Q: What does HSE06 give for the vacancy–Sn complex (VIn–SnIn) in InGaZnO<sub>4</sub> (IGZO) (space group #10) (Ga and Zn ordered in rows, charge -1, spin 1/2, on the In site with 6 O at a mean 2.19 Å and the In site with 6 O at a mean 2.19 Å, about C1 symmetry, nucleus: In with 6 O at 2.13 to 2.22 Å, 5.06 Å from the atom with the most spin) (remark: the isotropic part lacks core polarization)?
A: The A<sub>iso</sub>(¹¹⁵In) is -6.10 MHz and the axial hyperfine parameter b for indium-115 (with A∥ = a + 2b) is 0.25 MHz.

Q: What does DD-PBE0 on HSE06 geometries give for a Ga substitutional on In (GaIn) in bixbyite indium oxide (space group #206) (charge +1, spin 1/2, on the In site with 6 O at a mean 2.18 Å, about C1 symmetry, nucleus: In with 6 O at 2.11 to 2.34 Å, 2.34 Å from the atom with the most spin) (remark: the isotropic part lacks core polarization)?
A: The A<sub>iso</sub>(¹¹⁵In) is -37.2 MHz and the axial hyperfine parameter b for indium-115 (with A∥ = a + 2b) is -1.99 MHz.

Q: What does HSE06 give for a P vacancy (VP) in zinc-blende indium phosphide (charge +2, spin 1/2, about C3v symmetry, nucleus: In with 3 P at 2.51 Å, 4.64 Å from the atom with the most spin) (remark: this charge is never the stable one; the isotropic part lacks core polarization)?
A: The A<sub>iso</sub>(¹¹⁵In) is 58.3 MHz and the axial hyperfine parameter b for indium-115 (with A∥ = a + 2b) is 33.3 MHz.

Task: estimate the HSE06 result for the Fe–In complex (Fe<sub>i</sub>–In<sub>Si</sub>) in diamond cubic silicon (space group #227) (charge +1, spin 2, about Cs symmetry, nucleus: In with 4 Si at 2.50 to 2.65 Å and 1 Fe at 2.77 Å, part of the defect, 2.77 Å from the atom with the most spin) (remark: the isotropic part lacks core polarization).
Answer: A<sub>iso</sub>(¹¹⁵In) -7.38 MHz and axial hyperfine parameter b for indium-115 (with A∥ = a + 2b) 16.9 MHz